Task: estimate the Boltzmann equation in the hybrid HSE06 result for FeSi-type RuGe.
Answer: coherence (tunnelling) conductivity normalised to total κ<sub>L</sub> at 300 K (HSE06 + BTE) 1.31 %, κ<sub>L</sub> anisotropy (max/min) at 300 K from the HSE06 phonon BTE 1.00, min. principal κ<sub>L</sub> (300 K, BTE, HSE06) 11.66 W/m-K, average phonon linewidth as a percentage of frequency at 300 K from a BTE calculation at the HSE06 level 0.53 %, direction-averaged lattice thermal conductivity κ<sub>lat</sub> at 300 K from the HSE06 phonon BTE 11.66 W/m-K and orientation-averaged phonon thermal conductivity at 300 K for a crystallite size of 50 nm, calculated with the HSE06 hybrid functional 6.2 W/m-K

Task: estimate the r2SCAN+U result for GdCu6O8Cl (Fm-3m).
Answer: bulk modulus B 151 GPa

Task: estimate the r2SCAN+rVV10 result for Sc<sub>2</sub>SnTe<sub>4</sub> (C2/m, monoclinic).
Answer: shear elastic modulus 25 GPa and Young's modulus E 60 GPa

Q: What does Boltzmann equation in r2SCAN give for Ba<sub>5</sub>Bi<sub>3</sub>O (Fmmm, orthorhombic) (temperature: 300)?
A: The average lattice thermal conductivity at 300 K from the Boltzmann transport equation with r2SCAN is 0.50 W/m-K, the r2SCAN phonon thermal conductivity κ<sub>ph</sub> in the direction of poorest heat conduction at 300 K is 0.44 W/m-K, the lattice thermal conductivity anisotropy κ<sub>max</sub>/κ<sub>min</sub> at 300 K (r2SCAN) is 1.28, the mean relative phonon linewidth at 300 K (r2SCAN) is 3.6 % and the fraction of the phonon thermal conductivity carried by interband tunneling at 300 K (r2SCAN BTE) is 22.59 %.

Task: estimate the r2SCAN result for a Ba<sub>3</sub>Ag<sub>3</sub>Au<sub>2</sub>(11-20) slab (P-62m, hexagonal).
Answer: specific surface energy 0.52 J m⁻²

Task: estimate the r2SCAN result for a Dy<sub>2</sub>Co<sub>5</sub>B<sub>4</sub>(133) slab (Fmmm, orthorhombic).
Answer: specific surface energy 2.29 J m⁻²

Task: estimate the r2SCAN+rVV10 result for the (10-14) surface of La4SiO2 (R-3m).
Answer: specific surface energy 0.72 J m⁻²

Task: estimate the Boltzmann equation in the hybrid HSE06 result for Sr<sub>2</sub>Ti<sub>3</sub>O<sub>8</sub> (C2/m, monoclinic).
Answer: average phonon linewidth as a percentage of frequency at 300 K from a BTE calculation at the HSE06 level 19.07 %

Q: What does r2SCAN give for Cu<sub>2</sub>SnTeS<sub>2</sub> (Imm2, orthorhombic)?
A: The E<sub>f</sub> is -0.31 eV atom⁻¹.

Q: What does HSE06 give for Li<sub>2</sub>GaAlTe<sub>4</sub> (I-4, tetragonal)?
A: The net magnetic moment μ is 0.00 μ_B/atom.

Q: What does r2SCAN give for Hf<sub>3</sub>PtC (Cmcm, orthorhombic)?
A: The volumetric mass density is 14.51 g/cc, the decomposition energy ΔE<sub>d</sub> (compound minus competing phases) is -23 meV atom⁻¹, the cohesive energy is 7.46 eV atom⁻¹ and the D(E<sub>F</sub>) is 0.47 per eV per atom.

Task: estimate the HSE06 result for Sr<sub>5</sub>CaO<sub>6</sub> (C2/m, monoclinic).
Answer: phonon thermal conductivity in the direction of highest conductivity at 300 K from HSE06 Boltzmann transport calculations 6.54 W/m-K

Task: estimate the r2SCAN result for Y<sub>3</sub>MgIn<sub>2</sub> (P-3m1, trigonal).
Answer: E<sub>f</sub> -0.51 eV atom⁻¹

Q: What does r2SCAN give for a Co2Si-type distrontium germanide(001) slab?
A: The E<sub>vac</sub> − E<sub>VBM</sub> is 2.48 eV.

Q: What does r2SCAN+rVV10 give for Ba<sub>2</sub>Ag<sub>2</sub>Te<sub>3</sub> (C2/m, monoclinic)?
A: The volume is 33.0 Å^3/atom.

Task: estimate the phonons at Γ and the response to a field (r2SCAN+rVV10) result for Ga<sub>4</sub>Se<sub>3</sub> (Pnnm, orthorhombic) (temperature: 300, bands: hse06, carriers: holes, doping: 19).
Answer: static relative permittivity supplied to AMSET 24.0 and effective energy of the polar optical phonons 18 meV